When Ti5Al3 [I4/mcm] (on the lattice of Zr5Al3) is calculated with PBEsol, the net magnetization is 0.3 μB per atom. When NaAgCo2O3 [No. 15] is calculated with PBE+U, the net magnetization is 0.0 μB per atom. We ran HSE06 on Cr2TiW2N5 [No. 156] (+2% biaxial strain parallel to (0001), zero out-of-plane strain) (remark: doubtful: a reported test of magnetic order or of stability may not show what is said of it) and found that its net magnetization is 0.4 μB per atom. When MnPd4Pt [C2/m] is calculated with PBEsol+SOC, the net magnetization is 0.0 μB per atom. When Sr2IrO4 [No. 10] is calculated with HSE06, the net magnetization is 0.1 μB per atom. Experiment gives Sr2IrO4 (I41/acd) a saturation moment per atom of 0.02 μB (weak ferromagnetic net moment from canted spins). We ran r²SCAN on Ni3Rh3Al2 [No. 47] and found that its net magnetization is 0.3 μB per atom. We ran r²SCAN on Ti2Cu3 [No. 139] and found that its net magnetization is 0.3 μB per atom. We ran HSE06 on Mn13Fe3 [Amm2] (+2.4% biaxial strain in the (100) plane, other dimensions held) and found that its net magnetization is 3.4 μB per atom. We ran PBEsol on CuCo3Al2 [P4/mmm] and found that its net magnetization is 0.2 μB per atom. We ran r²SCAN+rVV10 on BaCr2O5 [No. 59] (uniaxial strain ε = +1.5% along [001]) and found that its net magnetization is 0.0 μB per atom. We ran r²SCAN on LiTiCoSn [F-43m] (on the lattice of LiTiRhSn) and found that its net magnetization is 0.0 μB per atom. We ran WC on Li2CoCrO4 [No. 12] (+1.5% [001] uniaxial strain, lateral dimensions fixed) and found that its net magnetization is 0.0 μB per atom.